Computed values

| crystal | symmetry | system | method | remark | formation energy [eV] |
|---|---|---|---|---|---|
| ScAl₂B₃N₆ | Cm | neutral boron self-interstitial (Bᵢ), 36-atom cell, from the pure elements | r²SCAN | doubtful: a reported test of magnetic order or of stability may not show what is said of it | 0.5 |
| MgZnO2 | Pmc21 | neutral O vacancy (site 1 of 2), 32-atom cell, from the pure elements | r²SCAN | - | 5.2 |
| CsAlTe₃ | P2₁/c | neutral argon at an interstitial site (Arᵢ), 40-atom cell, from the pure elements | MS0 | doubtful: it includes the strain energy of another functional's geometry | 0.8 |
| Hf₃PdNiSi₃ | Amm2 | neutral palladium on the hafnium site (Pd_Hf) (next to 6 Hf, 4 Pd and 5 Si), 48-atom cell, from the pure elements | PBEsol | - | 1.5 |
| FrCu₃S₂ | P3̄m1 | neutral sulfur self-interstitial (Sᵢ), 36-atom cell, from the pure elements | PET-MAD-S 1.6+D3(BJ) (machine-learned potential) | doubtful: it relaxed to a cell whose proportions differ from the given one's by over 8% | 0.2 |
| Ba₂ZrTiO₆ | Fm3̄m | neutral zirconium on the titanium site (Zr_Ti), 40-atom cell, from the pure elements | HSE06 | doubtful: it includes the strain energy of another functional's geometry | -0.7 |
| MgZn₂O₃ | Amm2 | neutral magnesium on the zinc site (Mg_Zn) (site 4 of 4), 24-atom cell, from the pure elements | LDA | doubtful: it includes the strain energy of another functional's geometry | -2.6 |
| La2ScPt3Si4 | P-4m2 | neutral La vacancy, 30-atom cell, from the pure elements | PET-OMat-S (machine-learned potential) | - | 4.4 |
| FeRhNi₆ | P4/mmm | neutral rhodium on the iron site (Rh_Fe), 32-atom cell, from the pure elements | SevenNet-0 (machine-learned potential) | - | 0.5 |
| Ca₃Cu₄Si₂ | C2/m | neutral silicon self-interstitial (Siᵢ), 27-atom cell, from the pure elements | r²SCAN | - | 0.2 |
| Na₃Mg₂BiO₆ | C2/m | neutral lithium at an interstitial site (Liᵢ), 36-atom cell, from the pure elements | r2SCAN+D4 | doubtful: it includes the strain energy of another functional's geometry | -0.1 |
| Sc₄AsSbBi₂ | P2/m | neutral bismuth monovacancy (V_Bi) (site 2 of 2), 32-atom cell, from the pure elements | BEEF-vdW | doubtful: it includes the strain energy of another functional's geometry | 2.2 |